Calculated properties

DFT-PBEsol predicts that rhombohedral FeKF6 [R-3m] (remark: doubtful) has a hole mass (harmonic mean over directions) of 3.972 m_e.